Calculated properties

Ag4Te11SI4 in P1, two widely spaced dopants / SCAN / computed widest gap near the Fermi level: 1.260 eV / computed gap between filled and empty levels: 1.260 eV
beta-TaNO, Sb substituting for N (Sb_N), 1/16 substitution / CAM-B3LYP (remark: doubtful: the cell isn't fully relaxed) / computed widest gap near the Fermi level: 4.388 eV / computed gap between filled and empty levels: 4.388 eV; vs measured: undoped TaNO (P21/c): band gap 2.5 eV (approximate value)
GaYF6 in Fm-3m / DFT-HSE06 / computed widest gap near the Fermi level: 8.996 eV / computed gap between filled and empty levels: 8.996 eV
CdNa2Br4 in Cmmm, neutral Cd self-interstitial (Cd_i), simulation box of 28 atoms / DFT-r2SCAN / computed widest gap near the Fermi level: 2.341 eV / computed gap between filled and empty levels: 1.089 eV
ZnCd2Mg2Te5 in I-4m2, In substituting for Cd (In_Cd), dopant: In, 25% / DFT-HSE06 (remark: doubtful: a missing or small moment may come from starting with too little spin, or none) / computed widest gap near the Fermi level: 1.472 eV / net spin moment of the cell: 0.000 μB / largest spin moment on one atom: 0.000 μB
Al8PAs5Sb2 in Pm, neutral Al interstitial, 48-atom cell / DFT-HSE06 / computed widest gap near the Fermi level: 0.965 eV / computed gap between filled and empty levels: 0.000 eV
CuNiC4N4, 2D form / N12-SX (remark: doubtful) / computed widest gap near the Fermi level: 4.459 eV
Al4ZnGeN6 in Cm, As substituting for N (As_N) (site 4 of 4), 1/18 substitution / rVV10 / computed widest gap near the Fermi level: 1.914 eV / computed gap between filled and empty levels: 1.914 eV